Calculated properties

Na₂CdGeSe₄ (I4̄2m) by PET-OMat-S (machine-learned potential) → cell volume per atom 25.2 Å^3/atom